Crystal  System  Method  Remark  Result
gaseous Hf(NCO)4  name: tetrakis(isocyanato)hafnium  binary-encounter-Bethe (BEB) theory on Hartree-Fock orbitals with an ωB97M-V threshold  not checked against measurements; Hartree-Fock's electronic state may differ from DFT's  total electron-impact ionization cross section at the peak 18.8 Å²; electron energy at the peak of the ionisation cross section 96 eV
gaseous PtO(OH)  name: hydroxooxoplatinum  binary-encounter-Bethe (BEB) theory on Hartree-Fock orbitals with an ωB97M-V threshold  not checked against measurements; its ionization threshold is unsure; Hartree-Fock's electronic state may differ from DFT's  total electron-impact ionization cross section at the peak 8.11 Å²; electron energy at the peak of the ionisation cross section 92 eV
gaseous TiOF2  name: difluorooxotitanium  binary-encounter-Bethe (BEB) theory on Hartree-Fock orbitals with an ωB97M-V threshold  not checked against measurements; its ionization threshold is unsure; Hartree-Fock's electronic state may differ from DFT's  total electron-impact ionization cross section at the peak 6.14 Å²; electron energy at the peak of the ionisation cross section 112 eV
gaseous SiFBr  name: bromofluorosilylene  binary-encounter-Bethe (BEB) theory on Hartree-Fock orbitals with an ωB97M-V threshold  not checked against measurements  total electron-impact ionization cross section at the peak 7.70 Å²; electron energy at the peak of the ionisation cross section 68 eV
gaseous SiH3(OPh)  name: (phenoxy)silane  binary-encounter-Bethe (BEB) theory on Hartree-Fock orbitals with an ωB97M-V threshold  not checked against measurements  total electron-impact ionization cross section at the peak 17.3 Å²; electron energy at the peak of the ionisation cross section 75 eV
gaseous SiH2Me2  name: dimethylsilane  binary-encounter-Bethe (BEB) theory on Hartree-Fock orbitals with an ωB97M-V threshold  not checked against measurements  total electron-impact ionization cross section at the peak 9.81 Å²; electron energy at the peak of the ionisation cross section 69 eV
gaseous iPrNH2  name: isopropylamine  binary-encounter-Bethe (BEB) theory on Hartree-Fock orbitals with an ωB97M-V threshold  -  total electron-impact ionization cross section at the peak 10.7 Å²
gaseous NiPr2  name: diisopropylaminyl radical  binary-encounter-Bethe (BEB) theory on Hartree-Fock orbitals with an ωB97M-V threshold  -  total electron-impact ionization cross section at the peak 17.5 Å²
gaseous TiH3  name: titanium trihydride  binary-encounter-Bethe (BEB) theory on Hartree-Fock orbitals with an ωB97M-V threshold  not checked against measurements; Hartree-Fock's electronic state may differ from DFT's; may be too high, from the shift of the highest orbital  total electron-impact ionization cross section at the peak 7.11 Å²; electron energy at the peak of the ionisation cross section 53 eV
gaseous [InF3]2  name: indium trifluoride dimer  binary-encounter-Bethe (BEB) theory on Hartree-Fock orbitals with an ωB97M-V threshold  not checked against measurements; its ionization threshold is unsure  total electron-impact ionization cross section at the peak 12.1 Å²; electron energy at the peak of the ionisation cross section 128 eV
gaseous SiH3(SiMe3)  name: (trimethylsilyl)silane  binary-encounter-Bethe (BEB) theory on Hartree-Fock orbitals with an ωB97M-V threshold  not checked against measurements  total electron-impact ionization cross section at the peak 16.4 Å²; electron energy at the peak of the ionisation cross section 67 eV
gaseous InMe3(NHMe2)  name: (dimethylamine)trimethylindium  binary-encounter-Bethe (BEB) theory on Hartree-Fock orbitals with an ωB97M-V threshold  not checked against measurements  total electron-impact ionization cross section at the peak 21.6 Å²; electron energy at the peak of the ionisation cross section 74 eV
gaseous Al(NEt2)2  name: bis(diethylamido)aluminium  binary-encounter-Bethe (BEB) theory on Hartree-Fock orbitals with an ωB97M-V threshold  not checked against measurements  total electron-impact ionization cross section at the peak 28.8 Å²; electron energy at the peak of the ionisation cross section 74 eV
gaseous AuCl3  name: gold trichloride  binary-encounter-Bethe (BEB) theory on Hartree-Fock orbitals with an ωB97M-V threshold  not checked against measurements; Hartree-Fock's electronic state may differ from DFT's  total electron-impact ionization cross section at the peak 13.7 Å²; electron energy at the peak of the ionisation cross section 75 eV
gaseous InCpCl2  name: dichloro(cyclopentadienyl)indium  binary-encounter-Bethe (BEB) theory on Hartree-Fock orbitals with an ωB97M-V threshold  not checked against measurements  total electron-impact ionization cross section at the peak 20.0 Å²; electron energy at the peak of the ionisation cross section 74 eV
gaseous Au(N2)  name: (dinitrogen)gold  binary-encounter-Bethe (BEB) theory on Hartree-Fock orbitals with an ωB97M-V threshold  not checked against measurements; Hartree-Fock's electronic state may differ from DFT's  total electron-impact ionization cross section at the peak 8.81 Å²; electron energy at the peak of the ionisation cross section 82 eV